First-principles data

| Formula | Space group | System | Functional | Result |
|---|---|---|---|---|
| gaseous [AlBr3]2 | - | name: aluminium tribromide dimer | ωB97X-D3(BJ) | Al–Al distance 3.246 Å; shortest Al–Br distance 2.228 Å |
| iridium | Fm-3m | pair of substitutional aluminum atoms on the Ir sublattice, periodic simulation cell of 108 sites | r2SCAN meta-GGA | d(Al–Al) in the lowest-energy structure found 4.72 Å |